MS2 predicts that a neutral molybdenum vacancy (site 2 of 2) in MoN (P63/mmc) (nitrogen-rich, 32 atoms/cell) (remark: doubtful: it includes the strain energy of another functional's geometry) has a formation energy of -0.67 eV.
MACE-MPA-0 (machine-learned potential) gives a neutral tin vacancy in Pd13Sn2 (P-1) (palladium-rich, 30 atoms/cell) a formation energy of 1.33 eV.
DFT (r2SCAN) predicts that a neutral tin vacancy in SrSn2Te3 (P-3m1) (24-atom cell, μ_i = μ_i(pure element)) has a formation energy of 1.30 eV.
MACE-MPA-0 (machine-learned potential) gives a neutral Mn vacancy in HfMnInS3 (Cmcm) (36-atom cell, from the pure elements) (remark: not the ground state) a formation energy of 0.15 eV.
DFT-PBEsol gives a neutral Ni vacancy (site 1 of 2) in LiNi2IO6 (R3) (40-atom cell, from the pure elements) a formation energy of 1.94 eV.
PBEsol+D3 gives a neutral Te vacancy (site 1 of 6) in Cd5HgTe6 (P1) (24-atom cell, from the pure elements) (remark: doubtful: it includes the strain energy of another functional's geometry) a formation energy of 2.81 eV.
DFT-PBEsol gives a neutral fluorine vacancy (site 5 of 6) in K2AsHF6 (P1) (30-atom cell, μ_i = μ_i(pure element)) a formation energy of 4.41 eV.
SevenNet-0 (machine-learned potential) predicts that a neutral gold-on-palladium antisite defect (4-fold site) in La2Pd3AuP4 (P-4m2) (40-atom cell, μ_i = μ_i(pure element)) has a formation energy of 0.72 eV.
hybrid DFT (HSE06) gives a neutral nickel-on-selenium antisite defect (next to 2 Ni and 2 Pd) in Pd2NiSe4 (Imma) (28-atom cell, μ_i = μ_i(pure element)) (remark: doubtful: it includes the strain energy of another functional's geometry) a formation energy of 1.92 eV.
hybrid DFT (HSE06) predicts that a neutral cesium self-interstitial in CsTiO6I (P312) (27-atom cell, μ_i = μ_i(pure element)) (remark: doubtful: it includes the strain energy of another functional's geometry) has a formation energy of -0.64 eV.
r2SCAN+SOC gives a neutral Ba vacancy (site 2 of 2) in Ba3Sn2BiO9 (P-3m1) (30-atom cell, from the pure elements) (remark: doubtful: it includes the strain energy of another functional's geometry) a formation energy of 7.99 eV.
DFT (LDA) predicts that a neutral Mg vacancy (8-fold site) in Mg4Y5Ag (P4/mmm) (40-atom cell, from the pure elements) (remark: doubtful: it includes the strain energy of another functional's geometry) has a formation energy of 1.81 eV.